{"compound": "the reaction Ir(acac)3(g) + 3/2 SiH4(g) → Ir(s) + 3/2 SiH3OC(CH3)(CHC(CH3)(O))(g) + 3/2 Hacac(g)", "system": "Hacac: acetylacetone (enol), acac: acetylacetonate", "method": "RPBE//rev-vdW-DF2", "remark": "this method missed its lab check, putting depositions too far uphill", "reaction energy (electronic) [eV]": -1.73, "reaction free energy ΔG(T = 200 °C, p_i = 1 bar for each gas) [eV]": -2.43, "reaction free energy ΔG(T = 300 °C, p_i = 1 bar for each gas) [eV]": -2.59, "reaction free energy ΔG(T = 400 °C, p_i = 1 bar for each gas) [eV]": -2.75}